β-SiC, beryllium atom occupying a silicon lattice site (Be_Si), q = -1, 1 unpaired spin, defect density 1e20 cm⁻³, without phonon-carrier scattering
functional: PBEsol (partly with r²SCAN force constants) + T-matrix and Boltzmann transport
remark: the same calculation in r2SCAN missed its lab check on dopants that give free carriers; the defect's scattering is probably a little low; leaves out scattering by the defect's spin or reorientation; may not be converged in the phonon mesh; from a small supercell, whose images affect the defect strongly; sensitive to a small gap between the defect's levels
lattice thermal conductivity at room temperature with a boundary scattering length of 20 nm: 31.2 W/m-K
lattice thermal conductivity at room temperature with a boundary scattering length of 100 nm: 74.5 W/m-K
lattice thermal conductivity at room temperature with a boundary scattering length of 1000 nm: 146 W/m-K

diamond cubic Si in Fd-3m, O on Si's site, charge -1, 1 unpaired electron, O relaxed off the site, like an interstitial beside a vacancy, no free-carrier scattering
functional: PBEsol (partly with r²SCAN force constants) + T-matrix and Boltzmann transport
remark: the same calculation in r2SCAN missed its lab check on dopants that give free carriers; leaves out scattering by the defect's spin or reorientation; rough, as it's largely extrapolated to long waves; from a small supercell, whose images affect the defect strongly; rough, as an atom is too loosely held to be harmonic; sensitive to a small gap between the defect's levels
lattice part of the thermal conductivity at room temperature with 1 × 10²¹ defects per cm³: 15.3 W/m-K